r²SCAN+rVV10 gives a loss peak (mostly the Si-O stretch of O bonded to Mg and Si; the higher in wavenumber of 2 such) in the infrared difference spectrum (after less before, reacting groups only, field normal to the surface, 20 cm-1 line width) of the step Mg-O-H* + Hf(NMe2)4 → Mg-O-Hf(NMe2)3* + HNMe2 (earlier: MgCp2 binds at O-H and loses Cp as CpH, then H2O replaces the grafted group's Cp with OH, releasing CpH) on α-cristobalite SiO₂(101) surface with 4.9 single silanol groups per nm² (1.6 nm² supercell) (remark: not checked against measurements; other bonds also changed, which the equation doesn't show; the product may have lower forms) a per-cell reduction in infrared intensity IIR, from peak height as a single-line equivalent of 150 km/mol.